Formula  Symmetry  Case  Theory  Remark  Result
Co3Ag2Cu  C2/m  -  SevenNet-0 (machine-learned potential)  doubtful: it relaxed to a cell whose proportions differ from the given one's by over 8%  lowest optical phonon frequency at Γ (imaginary shown as negative) 48.57 cm-1
MnPd2Co3  C2/m  -  r2SCAN+rVV10  -  average volume per atom 13.0 Å3/atom
In2AsSb2P5  I-4m2  -  r2SCAN meta-GGA  without LO-TO splitting  highest-frequency Γ mode without LO–TO splitting 316 cm-1
W3TaB4  Amm2  +1% biaxial strain in the (100) plane  r2SCAN meta-GGA  -  N(E) within ~0.2 eV of EF 0.317 states/eV per atom; E(ε) − E(0) 3.966 meV per atom; ⟨σ∥⟩ (tension positive) 6.121 GPa